First-principles data

According to r2SCAN+rVV10 shifted to the HSE06 gap, Ba4Te3Br2 [C2/m] has a n(589 nm) at 60° from c of 2.12, a real part of the refractive index at 589 nm with the electric field 24° off the a axis of 2.22 and a refractive index along the b axis at 589 nm of 2.23.
According to r2SCAN, K8Au2OSe [Cmmm] has a number of 4p electrons per selenium atom in filled states of 5.3 and an occupied Se 4p band center relative to the Fermi level of -2.23 eV.
According to r2SCAN+rVV10, CsRbSiO2S [C2/m, #12] has a V/N of 24 Å^3/atom.
At the r2SCAN level, SrCa2 [P4/nmm] shows a net spin moment of 0.1 μ_B/atom.
At the r2SCAN level, Er5Ni2Te2 [Cmcm, #63] shows a Fermi-level density of states g(E_F) in the presence of SOC of 0.79 per eV per atom.
At the r2SCAN+rVV10 level, Y8ZnP3Te4 [R-3m, #166] (remark: metallic, and in good metals electrons carry most of the heat) shows a K/G of 1.65, a compressional wave velocity of 4.91 km s⁻¹, a transverse sound velocity of 2.84 km s⁻¹, an average sound speed v_avg of 3.16 km s⁻¹, a Debye temperature (Θ_D) of 317 K and a minimum lattice thermal conductivity κ_min of 0.67 W m⁻¹ K⁻¹.
According to r2SCAN, Y4NbN5 [I4, #79] has an average QTAIM atomic volume of Y of 12.8 Å^3, an average QTAIM atomic volume of Nb of 12.3 Å^3 and an average QTAIM atomic volume of N of 14.6 Å^3.
According to r2SCAN, ordered Hf0.5Zr4.5In [P4/mmm, #123] has a calculated E_g^SOC of 0.00 eV.
According to r2SCAN, LaIrC2 [Cc, #9] has a volume-normalised absorption cross-section of a small spherical particle in water over 400–700 nm of 10 μm²/μm³ and a volume-normalised absorption cross-section of a small spherical particle in water over 700–1350 nm of 2.5 μm²/μm³.
According to r2SCAN+rVV10, Cs3Sb2Br6Cl3 [P-3m1, #164] has an E_hull of 0.0 meV atom⁻¹, an atomization energy per atom of 2.96 eV atom⁻¹, a mass density of 4.19 g/cm^3 and a ΔE_f with SOC of -1.468 eV atom⁻¹.
According to r2SCAN+rVV10, Ga2GeCl8 [C2/m, #12] has an average QTAIM atomic volume of Ga of 10.9 Å^3, an average QTAIM atomic volume of Ge of 16.8 Å^3 and an average QTAIM atomic volume of Cl of 31.9 Å^3.
At the r2SCAN+rVV10 level, C14H14Sn [P-1, #2] shows an energy spacing of the two uppermost valence bands of 0.21 eV.
According to r2SCAN+rVV10, RbAg2SbSe4 [I-42m, #121] has an EFG tensor eigenvalue V_zz for Sb of 0.88 ×10²¹ V/m², a (V_xx − V_yy)/V_zz at the Sb site of 0.00, a Sb quadrupolar coupling magnitude of 11.6 MHz, a highest nuclear quadrupole resonance frequency of antimony of 3.48 MHz, an EFG tensor eigenvalue V_zz for Se of 41.5 ×10²¹ V/m² and a (V_xx − V_yy)/V_zz at the Se site of 0.62.
According to HSE06, Ca2ZrTiSi2O10 [P-1] has a calculated smallest direct band-gap energy E_g,dir of 5.05 eV and a calculated E_g^SOC of 5.02 eV.
At the r2SCAN+U level, MnCr3(PO4)6 [P1, #1] shows an electron effective mass at 12° from [1−1−1] of 3.1 m_0, an electron effective mass at 7° from [01−1] of 8.0 m_0 and an electron effective mass at 11° from [111] of 8.7 m_0.
According to r2SCAN+rVV10 shifted to the HSE06 gap, BiAsSe3 [P21/m, #11] has a calculated absorption onset energy minus bandgap of 0.45 eV, a direct absorption onset at α = 10 μm⁻¹ of 1.52 eV, a 589 nm absorption coefficient due to k-conserving transitions of 45 per μm and an ideal solar cell efficiency for a 0.5 μm thick absorber with direct absorption only of 17.2 %.